{"compound": "Sc4Pt2Cu", "space_group": "R-3m", "method": "r2SCAN", "unscreened plasma frequency [eV]": 3.29, "Fermi-surface rms average of v_F [×10⁵ m/s]": 3.39, "figure of merit ρ_0λ [×10⁻¹⁶ Ω m²]": 16.5, "minimum plasma frequency [eV]": 3.17, "maximum plasma energy ħω_p [eV]": 3.35, "electrical resistivity times electron mean free path (ρ·λ) for transport along the best axis [×10⁻¹⁶ Ω m²]": 16.4}